* SnHfSi2O8 (Cmmm): GGA-PBEsol effective mass of electrons 0.36 m_0
* tetragonal AlVO4 (#119), under biaxial strain of -0.5% in the (100) plane: GGA-PBEsol (remark: doubtful) effective mass of electrons 0.42 m_0
* Pb3CdSSe3 (R3m): GGA-PBEsol effective mass of electrons 0.12 m_0
* hexagonal K6ZnS4 (#186), +0.75% [11-20] uniaxial strain: DFT-LDA effective mass of electrons 0.33 m_0